DFT results

trigonal Na2NiO2 [P-3m1] was studied in vdW-DF (remark: without LO-TO splitting), where its highest zone-center phonon equals 402 cm⁻¹.
Within B3LYP+SOC, Ba4YLu3O10 [C2] is found to have an energy of mixing from Ba2Lu2O5 and Ba2Y2O5 in the Ima2 structure of -3.368 meV/atom.
orthorhombic Ta3Ga3B [Imm2] was studied in r²SCAN, where its density equals 12.39 g/cm³, its mean distance to the nearest neighbour equals 2.350 Å, its lattice constant a equals 3.431 Å, its lattice constant b equals 3.725 Å, its lattice constant c equals 16.00 Å and its mean distance from B to its 2 nearest neighbours equals 2.111 Å.
Within SevenNet-l3i5 (machine-learned potential), Na5H4F [C2/m] is found to have a lowest optical phonon at the zone centre (negative if imaginary) of 102.7 cm⁻¹.
orthorhombic PdAgO2 [Pmmm] ((001) in-plane biaxial strain of -1%) was studied in rev-vdW-DF2, where its density of states within about 0.2 eV of the Fermi level equals 0.465 states/eV per atom, its mean Fermi velocity equals 3.141 10⁵ m/s, its energy relative to the unstrained cell equals 1.375 meV/atom and its mean in-plane stress, positive in tension equals -1.373 GPa.
NbSi2 [Cmcm] was studied in MACE-MPA-0 (machine-learned potential), where its lowest optical phonon at the zone centre (negative if imaginary) equals 79.55 cm⁻¹.
Within rigid-ion Morse (force field), Sr2Sc2O5 [P4/mmm] is found to have a volume of 14.8 Å³ per atom.
Mg3Cd3Se2Te4 [P3m1] (-0.5% biaxial strain in the (0001) plane) was studied in r²SCAN (remark: without LO-TO splitting), where its highest zone-center phonon equals 304 cm⁻¹.
ZrOHI [R-3m] was studied in rVV10, where its electron effective mass equals 1.18 electron masses.
monoclinic Ag2Pb2Se3 [C2/m] was studied in BLYP (remark: doubtful: it relaxed to a cell whose proportions differ from the given one's by over 8%), where its hole mass (harmonic mean over directions) equals 0.573 m_e.
tetragonal Mg3Y2Hf [P4/mmm] was studied in optB88-vdW, where its density of states within about 0.2 eV of the Fermi level equals 1.062 states/eV per atom.
monoclinic AlBiSe [P21/m] ([010] axis strained uniaxially by +1.2%) was studied in r2SCAN+D3(BJ), where its lattice constant a equals 6.189 Å, its lattice constant b equals 4.028 Å, its lattice constant c equals 7.469 Å, its density equals 5.810 g/cm³, its mean distance to the nearest neighbour equals 2.537 Å and its shortest distance from Se to its first shell of neighbours equals 2.447 Å.
Within PET-OMAD-S (machine-learned potential), cubic ScZrRhCu [F-43m] ((001) in-plane biaxial strain of +0.75%) is found to have a volume of 16.8 Å³ per atom.
CsCl-type PdCu (biaxially strained by -1.5% in the (111) plane, cell otherwise fixed) was studied in DFT-LDA (remark: without LO-TO splitting), where its highest zone-center phonon equals 251 cm⁻¹.
monoclinic Ca4P2ClBr [P2/m] was studied in GAM (remark: doubtful), where its electron effective mass equals 0.56 electron masses.
cubic NaCu3TiS4 [P-43m] was studied in TASK, where its calculated band gap equals 2.06 eV.
Within vdW-DF-cx, CuO [P42/mmc] (+4.5% biaxial strain in the (100) plane) is found to have a density of states within about 0.2 eV of the Fermi level of 0.559 states/eV per atom, a mean Fermi velocity of 2.922 10⁵ m/s, an energy relative to the unstrained cell of 39.91 meV/atom and a mean in-plane stress, positive in tension of 12.61 GPa.
Within MACE-MPA-0 (machine-learned potential), Cs5RbCl2Br4 [C2/m] is found to have a transverse speed of sound in a polycrystal of 1.246 km/s and an elastic Debye temperature of 115.3 K.
tetragonal BaZr2As2 [I4/mmm] was studied in OFR2, where its volume equals 25.8 Å³ per atom.
Within HSE06+D3(BJ), ZrSnPtS6 [P3m1] (remark: without LO-TO splitting) is found to have a highest zone-center phonon of 384 cm⁻¹.
tetragonal ordered K2Te0.5Se0.5 [P4/mmm] was studied in PBEsol+D3(BJ)-ATM, where its static dielectric constant equals 5.7.
monoclinic Y6Sb3Te2Se [C2/m] was studied in LAK, where its density of states within about 0.4 eV of the Fermi level equals 0.382 states/eV per atom.
Y2Cu2Sn [Cmmm] was studied in GGA-PBEsol, where its longitudinal speed of sound in a polycrystal equals 4.381 km/s, its transverse speed of sound in a polycrystal equals 2.335 km/s and its elastic Debye temperature equals 283.7 K.
tetragonal Ba3In2O6 [I4/mmm] (biaxially strained by +2% in the (110) plane, cell otherwise fixed) was studied in r²SCAN, where its lowest optical phonon at the zone centre (negative if imaginary) equals 50.50 cm⁻¹, its mean electronic relative permittivity equals 4.255 and its long-wavelength refractive index (mean over directions) equals 2.063.